Simulation summary

| compound | case | theory | mean O–Ta anchoring bond length, pre-kick [angstrom] | QTAIM charge of the kicked O atom prior to the kick [e] | pre-recoil average Bader net charge of the tantalum atoms bonded to it [e] |
|---|---|---|---|---|---|
| initially bare cubic TaN(100), then modified (N replaced by O: 10.4 per nm²) | recoil ejection of O from the surface, outward normal impulse on an outermost oxygen atom bound to the surface via 2 tantalum neighbors, 0.77 nm² simulation cell at 0 K | r2SCAN | 1.94 | -1.13 | 2.67 |